Relaxed structures from a DFT study of Al on Hf's site next to Ta on Hf's site in HfZrO4 (Pc); polar orthorhombic phase, Hf and Zr in alternate (001) planes

They can include metastable forms, forms that only their symmetry keeps from distorting, and reference structures, such as a clean host or a free molecule. Many lattices were held, and may come from another functional. Learned potentials proposed many of the starting structures, and made any amorphous part.

A supercell with the defect (1 Al, 22 Hf, 96 O, 1 Ta and 24 Zr atoms, charge +1, net moment 1 μB), relaxed in HSE06:
144
Lattice="-5.2731 -10.1022 5.0861 -5.25 5.0511 -10.1482 5.2808 -5.0511 -10.1641" pbc="T T T"
Zr -0.147 -1.188 -17.76
O -1.409 -4.868 -16.503
O -1.451 0.173 -16.468
O -0.72 -2.198 -15.954
Hf -2.437 -6.224 -15.231
Hf 0.177 -3.862 -15.227
Hf -2.454 -1.177 -15.206
O -3.81 -5.22 -13.97
O -1.178 -4.882 -13.97
O -3.768 -0.124 -13.95
O -1.157 0.174 -13.944
O -1.901 -7.252 -13.454
O -4.547 -7.911 -13.422
O 0.718 -2.864 -13.437
O -4.535 -2.845 -13.442
O -1.912 -2.182 -13.427
Zr -2.78 -8.906 -12.663
Zr -5.426 -6.246 -12.671
Zr -0.148 -6.247 -12.684
Zr -2.777 -3.866 -12.678
Zr 2.496 -3.854 -12.675
Zr -0.132 -1.183 -12.671
Zr -2.747 1.208 -12.65
O -4.061 -10.282 -11.392
O -1.418 -9.944 -11.404
O -4.059 -5.223 -11.412
O 1.228 -5.232 -11.399
O -1.408 -4.881 -11.418
O 3.859 -4.862 -11.406
O -4.03 -0.187 -11.401
O -1.403 0.175 -11.387
O -3.369 -7.894 -10.879
O -6.026 -7.273 -10.872
O -0.729 -7.27 -10.915
O -3.343 -2.861 -10.861
O 1.908 -2.824 -10.909
O -6 -2.207 -10.937
O -0.716 -2.2 -10.876
O -3.345 2.211 -10.864
Hf 0.193 -8.918 -10.151
Hf -5.098 -3.86 -10.16
Hf 0.188 -3.878 -10.156
Hf -2.455 -11.287 -10.141
Hf -5.089 -8.925 -10.125
Hf -2.442 -6.232 -10.141
Hf 2.823 -6.22 -10.141
Hf -2.448 -1.185 -10.141
Hf -5.062 1.186 -10.144
O -3.806 -10.278 -8.876
O -1.184 -9.938 -8.89
O -3.833 -5.24 -8.891
O -6.458 -4.864 -8.883
O -1.179 -4.863 -8.897
O 4.083 -4.876 -8.882
O -3.809 -0.174 -8.872
O -6.453 0.178 -8.92
O -1.17 0.185 -8.882
O 1.447 -5.226 -8.848
O -1.914 -12.289 -8.354
O 0.7 -7.911 -8.361
O -1.903 -7.262 -8.395
O 3.346 -7.238 -8.362
O -4.559 -2.86 -8.356
O 0.728 -2.841 -8.405
O -7.184 -2.178 -8.374
O -4.545 -7.919 -8.334
O -7.184 -7.222 -8.343
O -1.894 -2.178 -8.331
O -4.546 2.178 -8.336
Zr -0.114 -1.18 -7.662
Zr -0.145 -11.291 -7.606
Zr -2.755 -8.918 -7.633
Zr 2.466 -8.909 -7.629
Zr -5.421 -6.229 -7.608
Zr -0.146 -6.209 -7.565
Zr -8.046 -3.853 -7.593
Zr -2.8 -3.869 -7.644
Zr -5.422 -1.171 -7.616
Zr -2.781 1.175 -7.582
Zr 2.416 -3.854 -7.549
O -1.643 -5.107 -6.461
O 1.219 -10.272 -6.343
O -4.041 -10.216 -6.316
O -1.417 -9.908 -6.325
O -9.311 -5.227 -6.307
O -4.099 -5.225 -6.304
O 1.087 -5.13 -6.254
O -6.691 -4.865 -6.32
O -4.062 -0.182 -6.311
O -1.409 0.037 -6.319
O -0.726 -12.293 -5.787
O 1.874 -7.863 -5.84
O -3.324 -7.785 -5.767
O -5.996 -7.26 -5.807
O -3.252 -2.856 -5.803
O -8.625 -2.837 -5.802
O -0.591 -2.523 -5.765
O -5.966 -2.203 -5.813
O -3.351 2.18 -5.79
O -0.761 -7.25 -5.748
O 1.799 -2.821 -5.723
Hf 0.175 -13.978 -5.06
Hf -2.449 -11.28 -5.056
Hf -5.102 -8.908 -5.056
Hf 0.183 -8.931 -5.067
Ta -2.438 -6.209 -5.098
Hf -5.087 -3.866 -5.066
Hf -7.712 -6.217 -5.05
Hf -2.501 -1.158 -5.005
Al 0.424 -3.912 -4.842
O -1.072 -4.869 -4.005
O -3.712 -5.238 -3.861
O -3.825 -10.264 -3.798
O -1.198 -9.912 -3.799
O -9.072 -5.215 -3.786
O -6.404 -4.898 -3.801
O -3.832 -0.175 -3.795
O -1.189 0.166 -3.81
O -1.939 -7.175 -3.35
O -4.553 -7.915 -3.27
O -7.193 -7.25 -3.266
O -4.538 -2.871 -3.296
O 0.697 -2.889 -3.254
O -1.93 -2.155 -3.25
O -1.955 -12.282 -3.248
Zr -0.13 -6.189 -2.598
Zr -2.78 -8.886 -2.525
Zr -5.428 -6.26 -2.5
Zr -2.757 -3.842 -2.545
Zr -0.137 -1.206 -2.515
O -4.07 -10.287 -1.252
O -1.44 -9.921 -1.252
O -4.053 -5.223 -1.279
O -1.404 -4.868 -1.327
O -3.374 -7.893 -0.738
O -6.021 -7.298 -0.74
O -3.358 -2.851 -0.732
O -0.73 -2.198 -0.708
Hf -2.471 -11.266 0.023
Hf -5.091 -8.937 0.027
Hf -2.448 -6.219 -0.021
O -3.837 -10.274 1.28
O -3.835 -5.229 1.252
O -4.57 -7.915 1.797
